Computed values

Calculations on In-site Ti with added H close to the a-HfO2/a-In2O3 interface (3.0 Å into the amorphous In2O3 from interface 1) with HSE06 hybrid DFT (remark: one site in one model; shallow levels aren't counted) yield a stable charge with the Fermi level at the VBM of amorphous In2O3 of 4 e and a stable charge with the Fermi level at the CBM of amorphous In2O3 of 2 e.